First-principles data

Within PBEsol+DMFT, HfMoZrCN2 (Cmcm) is found to have a largest lasting moment of a d shell in the paramagnet of 0.530 μB, a largest instantaneous moment of a d shell of 1.786 μB and a mass enhancement of the quasiparticles of 1.383.

Co2NiSi3P6 (C2) was studied in PBEsol+DMFT, where its largest lasting moment of a d shell in the paramagnet equals 0.302 μB, its largest instantaneous moment of a d shell equals 1.423 μB and its mass enhancement of the quasiparticles equals 1.371.

NbCu5 (Cmmm) was studied in PBEsol+DMFT, where its largest lasting moment of a d shell in the paramagnet equals 0.137 μB, its largest instantaneous moment of a d shell equals 1.783 μB and its mass enhancement of the quasiparticles equals 1.077.

AgMnO2 (C2/m) (-2% biaxial strain in the (100) plane) was studied in PBEsol+DMFT (remark: not the ground state), where its largest lasting moment of a d shell in the paramagnet equals 3.884 μB and its largest instantaneous moment of a d shell equals 3.965 μB.